First-principles data

Compound	Space group	System	measured	Method	Remark	Result
NbWGeSi₃	#6	antimony on the silicon site (Sb_Si) (next to 4 Ge, 3 Nb, 1 Si and 2 W), site fraction 1/12	-	PET-OMat-S (machine-learned potential)	-	substitution energy E_sub 1.36 eV
Al₆As₂PSb₃	#8	-	-	PW91	doubtful: it includes the strain energy of another functional's geometry	formation energy from the elements -0.35 eV/atom
B1 yttrium phosphide	-	zirconium on the yttrium site (Zr_Y), Zr doping level: 12.5%	-	DFT (r2SCAN)	-	cell length a 5.621 Å; doped-site bond distance d_avg, averaged over the 6 nearest neighbours 2.739 Å; atomic volume change ΔΩ/Ω0 -3.168 %
YInF₆	#5	-	-	DFT (PBEsol)	-	mean atomic volume 19.1 Å³/atom
LiFeSSe	#156	(112̄0) slab, 7.0 Å thick	-	DFT (LDA)	doubtful	surface energy σ 0.21 J/m2
HfZrSe₃Te	#6	indium on the zirconium site (In_Zr), site fraction 1/4	-	PBE+D3(BJ)	-	substitution energy E_sub 3.23 eV
In₃AlGaN₂As₃	#8	(010) slab, 7.8 Å thick	-	HSE03	-	CBM depth below vacuum 4.14 eV
α-germanium telluride	-	(112̄0) slab, 8.3 Å thick	GeTe (R3m): electron affinity 4.2 eV (2e+20 carriers per cm³, from Al-Al2O3-GeTe junction, tunnelling)	DFT (PBEsol)	-	CBM depth below vacuum 4.10 eV
TaNiAl₂	#119	-	-	EAM (force field)	doubtful: it relaxed to a cell whose proportions differ from the given one's by over 8%	c11 112.4 GPa; c12 144.9 GPa; c13 128.5 GPa; c33 157.6 GPa; c44 64.26 GPa
lead(II) bromide	#186	2D form, 2L	-	rVV10	-	IP 7.05 eV
β-pentalithium aluminate	-	(010) slab, 12.8 Å thick	-	rigid-ion Morse (force field)	-	surface energy σ 1.02 J/m2
Sc₂GaN₃	#164	(101̄0) slab, 5.5 Å thick	-	revTPSS	-	IP 5.26 eV
PbSiN2	P3m1	sheet, 3 layers	-	SCAN	doubtful	WF 6.11 eV
nickel diantimonide	#58	(010) slab, 15.9 Å thick	-	DFT (r2SCAN)	-	electronic density of states near the Fermi level (within about 0.2 eV) 0.458 states/eV per atom
copper antimony disulfide	#31	(100) slab, 3.9 Å thick	CuSbS2 (phase not stated): work function 4.73 eV (surface cleaned in vacuo, thermally treated, XPS)	DFT (PBEsol)	-	WF 4.43 eV
BaSrZrTiO6	F-43m	-	-	DFT (PBE)	-	harmonic mean of the directional hole effective masses 1.324 m_e; GH 93.97 GPa; VRH Young's modulus 235.2 GPa; frequency of the highest optical mode at Γ in the computed cell 773.7 cm^-1; Poisson's ratio from the Hill-averaged bulk and shear moduli 0.251; aggregate compressional wave velocity VP 7.156 km s⁻¹
FeB-type hafnium monosilicide	-	-	-	DFT (r2SCAN)	-	electronic density of states near the Fermi level (within about 0.4 eV) 0.255 states/eV per atom
ordered In₀.₇₅Al₀.₂₅N	#156	(112̄0) slab, 6.9 Å thick	-	DFT (PBE)	-	CBM depth below vacuum 4.63 eV
SnSi₅C₆	#157	(101̄0) slab, 4.8 Å thick	-	DFT (PBE)	-	surface energy σ 2.54 J/m2
theta-TaN	P-6m2	-	-	LAK	-	electronic density of states near the Fermi level (within about 0.4 eV) 0.031 states/eV per atom
ordered Sc₀.₅Al₀.₅N	#166	(101̄0) slab, 3.5 Å thick	-	DFT (PBE)	doubtful: it includes the strain energy of another functional's geometry	surface energy σ 2.27 J/m2
Ga₄Al₄P₇As	#156	neutral vacancy on the phosphorus sublattice (V_P) (site 3 of 7), 48-site supercell	-	DFT (PBEsol)	-	average displacement of first-nearest-neighbor atoms away from the defect site -0.224 Å; maximum host-atom displacement 0.359 Å
Al2NP	R3m	-	-	DFT (PBE)	doubtful: it includes the strain energy of another functional's geometry	formation energy from the elements -0.68 eV/atom
SnSSe	#8	2D form, 2L	-	HSE06@PBE	doubtful	IP 6.43 eV